formula & case & functional & remark & enthalpy minus the summed enthalpies of the isolated reactants, all at 298 K [kJ/mol] \\
\hline
the reactant complex of the gas-phase protolysis Ga(CH3)2(OH) + H2O → Ga(CH3)(OH)2 + CH4 & singlet & r2SCAN-D4//ωB97X-D3(BJ) & not checked against measurements & -55.3 \\
pre-reaction complex of the gas-phase ligand exchange ReCl$_5$ + BH$_3$ → ReHCl$_4$ + BH$_2$Cl & total spin 1 & r2SCAN-D4//ωB97X-D3(BJ) & not checked against measurements; strong spin-orbit coupling is left out & -30.5 \\
the product complex of the gas-phase reaction Hf(MeCp)2(CH3)2 + SiH(NH2)3 → HfH(MeCp)(CH3)2 + Si(NH2)3(cyclo[C(CH3)CHCHCHCH]) & singlet; second reactant: a molecular model of a hydride on nitride; surface modeled: silicon nitride & ωB97M-V//ωB97X-D3(BJ) & not checked against measurements & 87.3 \\
pre-reaction complex of the gas-phase ligand exchange TaH$_3$F$_2$ + AlH$_3$ → TaH$_4$F + AlH$_2$F & singlet state & ωB97M-V//ωB97X-D3(BJ) & not checked against measurements & -131.0 \\
the reactant complex of the gas-phase ligand exchange AlHCl2 + AlH3 → AlH2Cl + AlH2Cl & singlet & PW6B95-D3(BJ)//ωB97X-D3(BJ) & not checked against measurements & -129.9 \\
prereaction complex for gas-phase formation of Mo(NH$_2$NH)F$_4$ and HF from MoF$_5$ and N$_2$H$_4$ by protonolysis & multiplicity = 2 & r2SCAN-D4//ωB97X-D3(BJ) & not checked against measurements & -144.2 \\
the reactant complex of the gas-phase abstraction W((CH3)3CN)2(N(CH3)2)2 + CH3 → W(CH3C(CH2)(CH3)N)((CH3)3CN)(N(CH3)2)2 + CH4 & doublet & PBE0-D3(BJ)//ωB97X-D3(BJ) & not checked against measurements & -10.0 \\
product complex of the gas-phase protolysis MnCp2 + HBr → MnCpBr + CpH & sextet & PBE0-D3(BJ)//ωB97X-D3(BJ) & not checked against measurements; a ground state's spin is unsure & -101.7 \\
the reactant complex of the gas-phase abstraction Ru(MeCp)2 + OH → Ru(cyclo[C(CH2)CHCHCHCH])(MeCp) + H2O & doublet & r2SCAN-D4//ωB97X-D3(BJ) & not checked against measurements & -23.1 \\
reactant complex of the gas-phase ligand exchange Rh(Me-amd)(CO)2 + Zn(C2H5)2 → Rh(C2H5)(CO)2 + Zn(Me-amd)(C2H5) & singlet; Me-amd: N,N'-dimethylacetamidinate & r2SCAN-D4//ωB97X-D3(BJ) & not checked against measurements & -46.1 \\
ligand-exchange intermediate for WBr₅(g) + AlH(CH₃)₂(g) → WHBr₄(g) + Al(CH₃)₂Br(g) & doublet, with both the old and the new bonds, off the path & ωB97M-V//ωB97X-D3(BJ) (ωB97X-V for some structures) & not checked against measurements; strong spin-orbit coupling is left out & -160.7 \\
pre-reaction complex of the gas-phase ligand exchange VOCl$_3$ + AlI$_3$ → VOCl$_2$I + AlClI$_2$ & singlet state & PW6B95-D3(BJ)//ωB97X-D3(BJ) & not checked against measurements & -64.7 \\
the reactant complex of the gas-phase ligand exchange ScCp2Cl + SiH3N(CH3)2 → Sc(N(CH3)2)Cp2 + SiH3Cl & singlet & ωB97M-V//ωB97X-D3(BJ) & not checked against measurements & -64.7 \\
reactant complex for Si(OCH$_3$)$_3$(CH$_2$CH$_2$CH$_3$) + cyclo[NHSiH$_2$NHSiH$_2$] → Si(OCH$_3$)$_2$(CH$_2$CH$_2$CH$_3$)(NHSiH$_2$NHSiH$_2$OCH$_3$) in the gas phase & singlet; second reactant: a molecular model of a silazane ring of two Si; surface modeled: silicon nitride & ωB97M-V//ωB97X-D3(BJ) & not checked against measurements; a structure keeps a stray imaginary mode & -30.4 \\
prereaction complex for gas-phase formation of Ti(CH$_3$S)Br$_3$ and HBr from TiBr$_4$ and CH$_3$SH by protonolysis & singlet state & PBE0-D3(BJ)//ωB97X-D3(BJ) & not checked against measurements & -37.9 \\
the reactant complex of the gas-phase ligand exchange Ir(cod)Cp + AlCl3 → Ir(cod)Cl + AlCpCl2 & singlet; cod: 1,5-cyclooctadiene & ωB97M-V//ωB97X-D3(BJ) & not checked against measurements & -68.6 \\